DFT results

r²SCAN+rVV10 gives a shorted capacitor of monoclinic (P21/c) Hf0.5Zr0.5O2 (001) between Ti-ended TiN(111) electrodes (8 cation planes thick, ordered alloy, clamped to the polar phase's lattice, twofold axis a along the polar phase's long axis, rock-salt TiN strained to fit the film, abrupt single-domain model, at the narrower of its two interfaces) (remark: not checked against measurements; the film reconstructed here) an O(film)–Ti(electrode) contacts per unit interface area of 22.7 per nm², a minimum d(O–Ti) across the interface (film O, electrode Ti) of 2.03 Å, an average O(film)–Ti(electrode) bond length of 2.17 Å, a Hf(film)–Ti(electrode) contacts per unit interface area of 11.4 per nm², a minimum d(Hf–Ti) across the interface (film Hf, electrode Ti) of 2.87 Å and an average Hf(film)–Ti(electrode) bond length of 3.14 Å.